Calculated properties

In6N2PAs3 (space group P3m1); DFT-r2SCAN; density 5.756 g/cm³; mean distance to the nearest neighbour 2.402 Å; lattice constant a 4.029 Å; lattice constant c 19.96 Å; mean distance from the In site to its first shell of neighbours 2.487 Å
InGeBi (space group Cm); SevenNet-0 (machine-learned potential) (remark: doubtful: it relaxed to a cell whose proportions differ from the given one's by over 8%); bulk modulus 39 GPa
RuCo2Ni2 (space group R-3m); SCAN+rVV10; magnetic moment 1.0 μB/atom
ZnCdAl2As2O2 (space group P21); DFT (LDA); electron effective mass 0.11 m_e